Calculated properties

Q: What does rVV10 give for C₄H₈N₂O₄ [No. 12] (remark: doubtful)?
A: The mean electron mass is 1.82 m_e.

Q: What does LDA give for C5H6N4S [P21]?
A: The mean electron mass is 5.02 m_e.

Task: estimate the MS0 result for AgAlMgSe₃ [No. 8] (uniaxial strain ε = -3% along [010]).
Answer: mean electron mass 0.19 m_e

Q: What does mBJ give for Ba₂NbO₆Sc [No. 38] (-4.5% isotropic strain within the (010) plane)?
A: The mean electron mass is 0.99 m_e.

Q: What does PBEsol give for C₂SiZr [No. 186]?
A: The mean electron mass is 0.21 m_e.

Q: What does r2SCAN+rVV10 give for SnC2N2Te2 [P-1] (remark: doubtful)?
A: The mean electron mass is 1.04 m_e.

Task: estimate the AK13 result for O₇Sb₂Zn₂ [No. 12].
Answer: mean electron mass 0.38 m_e

Q: What does PBEsol give for MnO₄Zr [No. 14] (at p = 3 GPa) (remark: doubtful)?
A: The mean electron mass is 0.65 m_e.